Computed values

LDA run on AsAuGe [R3m] (remark: doubtful: it includes the strain energy of another functional's geometry) finished: enthalpy of formation = 0.10 eV per atom
GGA-PBEsol run on Cd3Mg2O5 [I4/mmm] finished: enthalpy of formation = -1.67 eV per atom
GGA-PBEsol run on Mo6IrCu [Pm-3] finished: enthalpy of formation = 0.01 eV per atom
r²SCAN run on Si6Ta2Ti [C222] finished: enthalpy of formation = -0.50 eV per atom
r²SCAN run on LiLuTe2 [R-3m] finished: enthalpy of formation = -1.46 eV per atom
MACE-MPA-0 (machine-learned potential) run on Ca2O6RuSc [Fm-3m] (remark: not the ground state) finished: enthalpy of formation = -2.52 eV per atom
vdW-DF-cx run on K2NiF4-type rubidium tetrachlorocadmate finished: enthalpy of formation = -2.01 eV per atom
LDA run on AgInTi [P63/mmc] finished: enthalpy of formation = -0.10 eV per atom
vdW-DF-cx run on Ba2MgSb2 [P-3m1] finished: enthalpy of formation = -0.76 eV per atom
GGA-PBEsol run on Be2CdZn3Se6 [P3m1] finished: enthalpy of formation = -0.63 eV per atom
GGA-PBEsol run on C2Hf4InSe [P-6m2] finished: enthalpy of formation = -1.01 eV per atom
WC run on LiNaRbSb [R3m] (remark: doubtful: it includes the strain energy of another functional's geometry) finished: enthalpy of formation = -0.50 eV per atom